{"formula": "3C-gallium phosphide", "case": "at 3 GPa", "xc": "DFT-PBEsol", "calculated minimum direct energy gap [eV]": 2.090, "measured": "GaP (F-43m) at ambient pressure: smallest direct gap = 2.76 eV (E0 transition)"}
{"formula": "monoclinic Ge4SSe2Te", "sg": "Pm", "case": "+1.5% strain along the [100] axis, no transverse cell relaxation", "xc": "PBE0@PBE", "calculated minimum direct energy gap [eV]": 1.964}
{"formula": "trigonal PbZnSeTe", "sg": "P3m1", "xc": "MACE-MPA-0 (machine-learned potential)", "remark": "without LO-TO splitting", "top zone-centre optical mode [1/cm]": 183}
{"formula": "hexagonal lutetium nickel phosphide Lu2Ni12P7", "sg": "P-6", "xc": "DFT-PBE", "net magnetization [μB per atom]": 0.00}
{"formula": "orthorhombic PdAg7 intermetallic", "sg": "Pmm2", "xc": "DFT-PBEsol", "E_form [eV/atom]": -0.01}
{"formula": "trigonal PtMoSe3Te", "sg": "P3m1", "xc": "PBE+D3(BJ)", "E_form [eV/atom]": -0.27}
{"formula": "orthorhombic indium gallium nitride InGa2N3", "sg": "Cmc2_1", "case": "-1.5% uniaxial strain parallel to [100]", "xc": "GFN1-xTB (tight binding)", "volume per atom [A^3/atom]": 14.1}
{"formula": "tetragonal lutetium indium silicide LuIn2Si", "sg": "P4/mmm", "xc": "PW91", "elastic stiffness c33 [GPa]": 84.50, "elastic stiffness c44 [GPa]": 24.50, "Poisson's ratio νH in the Hill approximation": 0.327, "aggregate compressional wave velocity VP [km/s]": 3.465, "polycrystalline shear wave velocity [km/s]": 1.756, "Debye temperature from elastic constants [K]": 208.6}
{"formula": "monoclinic scandium vanadium aluminum arsenide ScVAlAs", "sg": "Pm", "xc": "PET-OMat-S (machine-learned potential)", "isotropic shear modulus μ (Hill approximation) [GPa]": 46.47, "polycrystalline Young's modulus (Hill) [GPa]": 120.2}
{"formula": "orthorhombic tin titanium tantalum oxide Sn2TiTaO6", "sg": "Pmm2", "xc": "revTPSS", "remark": "doubtful: a missing or small moment may come from starting with too little spin, or none", "average DOS within approximately ±0.2 eV of the Fermi level [states/eV per atom]": 0.331}
{"formula": "rhombohedral Al2NP", "sg": "R3m", "xc": "PET-MAD-S 1.6 (machine-learned potential)", "E_form [eV/atom]": -0.81}
{"formula": "tetragonal gallium aluminum tungsten oxide GaAlWO6", "sg": "P-42_1m", "case": "(001) biaxial strain, ε = +1%", "xc": "DFT-PBE", "unit-cell parameter a [Å]": 4.633, "lattice parameter c [Å]": 8.801, "mass density [g/cm³]": 6.618, "avg. NN distance rNN [Å]": 1.920, "minimum first-shell coordination distance d_min of Ga [Å]": 1.987, "longest center-to-vertex distance in the Ga coordination polyhedron [Å]": 2.033}